Calculated properties

A sheet of WTiTe₂Se₂ was studied in DFT (LDA), where its mean density of states in a window of roughly ±0.4 eV centred on EF equals 0.612 states/eV per atom. Bi_Sn in SnSi₂ (I4̄m2, tetragonal) (1 in 10) was studied in DFT-PBEsol, where its substitution energy equals 1.1 eV. Within PBE+D3(BJ), a sheet of BiSbSeTe2 (R3m) (1 layer) is found to have a theoretical energy gap of 0.8 eV. Within DFT-r2SCAN, the (001) surface of rock-salt HfN (Fm-3m) (11.3 Å film) is found to have a work function of 2.1 eV. As measured, HfN (Fm-3m) has a work function of 3.7 eV. Within DFT-PBEsol, 9R-ZnS (R3m) is found to have a lattice parameter along the a axis of 3.786 angstrom, a cell parameter along the c axis of 27.91 angstrom, a mass density of 4.204 g/cm3, a ⟨dNN⟩ of 2.320 angstrom and a shortest nearest-neighbor distance of 2.319 angstrom. In the lab, ZnS (R3m) shows a = 3.82, c = 28.08 Å (9R) and a density of 4.13 g/cm³ (matraite (3R), calculated from cell for pure ZnS, X-ray). The (001) surface of ZnWO4 (P2/c) (9.8 Å film) was studied in HSE06@PBE, where its theoretical energy gap equals 4.7 eV. Within GFN1-xTB (tight binding), S_N (site 8 of 8) in GeSi₅N₈ (Pm, monoclinic) (1 in 24) is found to have a theoretical largest gap near EF of 1.911 eV and a theoretical ε(lowest unoccupied) − ε(highest occupied) of 0.000 eV. A (10-11) film of CaZn2Sb2 (about 14 Å thick, with Cd for the outermost Zn) was studied in DFT-r2SCAN, where its EA equals 3.4 eV. Within rev-vdW-DF2, a sheet of arsenic (Cmce, orthorhombic) (5 layers) is found to have an energy of cleavage of 0.5 J/m². A (1 1 0)-oriented surface of titanium(IV) oxide(B) (C2/m, monoclinic) (3.6 Å film) was studied in SevenNet-l3i5 (machine-learned potential), where its E_surf equals 0.5 J/m². Experiment gives TiO2 (rutile, P42/mnm) a mean surface energy of 2.2 J/m² (calorimetry). Within DFT-PBE, the (110) surface of MgCdS2 (P4/mmm) (13.3 Å film) is found to have an EA of 4.5 eV. Within DFT (LDA), a neutral Zr vacancy in ZnZrF6 (Fm-3m) (32-atom cell) is found to have a M_tot per cell of 4 μB and a highest spin magnetic moment among all atomic sites of 0.474 μB.